BaIr2O5 [Imma] / r²SCAN / energy by which FM order is favored over the best competing order 7 meV per magnetic atom
ordoñezite (ZnSb2O6), (110) surface / r²SCAN / γ_surf 1.25 J/m2
K4LiMn3H12 [Im-3m] / r²SCAN / crystal density 2.29 g/cm3 / cohesive energy per atom 2.35 eV atom⁻¹ / DOS(EF) 0.122 per eV per atom
Cr2(CO3)3 [P-3c1] / r²SCAN+U+rVV10 / E_form -1.73 eV atom⁻¹
In3SbS4 [P4/mmm] / r²SCAN+rVV10 / crystal density 5.44 g/cm3 / energy above the convex hull of competing phases 258 meV atom⁻¹ / cohesive energy per atom 3.29 eV atom⁻¹ / DOS(EF) 0.36 per eV per atom
Ba2Mn3CuSb3Te [P4/nmm] / r²SCAN / E_form -0.76 eV atom⁻¹
SrCu4As2 [R-3m], (10-11) surface / r²SCAN / γ_surf 0.80 J/m2
KZn2Po2 [P-1] / r²SCAN / E_form -0.47 eV atom⁻¹
NiPd3Cu2 [Cmmm] / GGA-PBEsol / total magnetic moment per atom 0.21 μB per atom
Ba2Ti3Sb4 [Ibam], double counting: fixed, bands: r2scan, kelvin: 600 / r²SCAN+DMFT at 600 K with a fixed double counting / magnetic-ion contribution to the states at the poorer edge of the DMFT gap (0 if there is no gap or a wide band sets it) 0.00 %
In2Ge3Sb2 [Pm] / r²SCAN+rVV10 / E_form -0.06 eV atom⁻¹
Sc4MgSi2 [Cmcm] / r²SCAN / crystal density 2.90 g/cm3 / energy above the convex hull of competing phases 68 meV atom⁻¹ / cohesive energy per atom 4.44 eV atom⁻¹ / DOS(EF) 0.67 per eV per atom
Ti3Cu3Sb4 [R-3m] / r²SCAN+rVV10 / crystal density 7.18 g/cm3 / energy above the convex hull of competing phases 67 meV atom⁻¹ / cohesive energy per atom 4.13 eV atom⁻¹ / DOS(EF) 0.46 per eV per atom
Y4Zr3O12 [P-1] / the RPA on formation and cohesion (on r²SCAN's orbitals) / cohesive energy E_coh from ACFDT-RPA 7.24 eV atom⁻¹
VTeF [R-3m] / r²SCAN+rVV10 / E_form -1.65 eV atom⁻¹
YO [Fm-3m] / r²SCAN / V/N 13.8 Å³ per atom
HfTiCr2Mn2 [Imm2], u: 5.6, j: 0.76, double counting: fixed, bands: pbesol, kelvin: 600 / PBEsol+DMFT at 600 K with U = 5.6 eV, J = 0.76 eV and a fixed double counting / magnetic-ion contribution to the states at the poorer edge of the DMFT gap (0 if there is no gap or a wide band sets it) 0.00 %
Ba2Ni3 [P-3m1], (0001) surface / r²SCAN / γ_surf 0.26 J/m2
Ca2TeBr2 [P-3m1] / r²SCAN+rVV10 / E_form -2.14 eV atom⁻¹
ZnRh2SnO6 [Pca21] / r²SCAN+rVV10 / crystal density 7.61 g/cm3 / energy above the convex hull of competing phases 44 meV atom⁻¹ / cohesive energy per atom 4.76 eV atom⁻¹
Pd8As [Cmmm], double counting: fixed, bands: r2scan, kelvin: 600 / r²SCAN+DMFT at 600 K with a fixed double counting / magnetic-ion contribution to the states at the poorer edge of the DMFT gap (0 if there is no gap or a wide band sets it) 0.00 %
CsK2P [Fm-3m], (110) surface / r²SCAN / γ_surf 0.32 J/m2
MgGa2SiO6 [Cmcm] / r²SCAN / crystal density 4.78 g/cm3 / cohesive energy per atom 5.46 eV atom⁻¹
BaNiAlSi2 [P4/nmm] / r²SCAN / total magnetic moment per atom 0.00 μB per atom